Calculated properties

r2SCAN+rVV10 run on defect chalcopyrite CoGa2S4 finished: maximum local spin moment = 2.402 μ_B
TASK run on CdNiC2O6 (R-3, #148), biaxial ε_∥ = +1%, (0001) plane finished: maximum local spin moment = 1.744 μ_B
PBEsol+SOC run on Na2MnSnBr6 (R3, #146) finished: maximum local spin moment = 4.398 μ_B, maximum on-site orbital magnetic moment (absolute value) = 0.013 μ_B
LDA+U run on NiSnF6 (R-3, #148), pressure: 5 GPa finished: maximum local spin moment = 1.833 μ_B
PBEsol+SOC run on M'-type GdTaO4, (001) plane strained biaxially by +2%, remaining dimensions unchanged finished: maximum local spin moment = 6.745 μ_B, maximum on-site orbital magnetic moment (absolute value) = 0.016 μ_B
HISS run on Rb2MnCl4 (I4/mmm, #139) finished: maximum local spin moment = 4.624 μ_B [experiment: ordered moment = 4.4 μB (tetragonal, for Mn, 4.2 K)]
r2SCAN run on Fr2MnI2Cl4 (I4/mmm, #139), biaxial ε_∥ = +1%, (001) plane finished: maximum local spin moment = 3.521 μ_B, strain energy = -12.14 meV per atom, average in-plane normal stress (+ tensile, − compressive) = -0.063 GPa
HSE06 run on Ba3Ti2Te6 (I4/mmm, #139) finished: maximum local spin moment = 0.927 μ_B
HSE06 run on Gd2Si2O7 (C2/m, #12), biaxial ε_∥ = +0.75%, (100) plane finished: maximum local spin moment = 6.935 μ_B, strain energy = 0.896 meV per atom, average in-plane normal stress (+ tensile, − compressive) = 1.425 GPa
PBEsol+SOC run on CuC4N2H4Cl2 (C2/m, #12), pressure: 6 GPa finished: maximum local spin moment = 0.506 μ_B, maximum on-site orbital magnetic moment (absolute value) = 0.018 μ_B
r2SCAN run on Ni2PdO4 (Cmmm, #65) finished: maximum local spin moment = 1.623 μ_B
WC run on Sc2NbVSi2 (P-4m2, #115) (remark: doubtful) finished: maximum local spin moment = 0.057 μ_B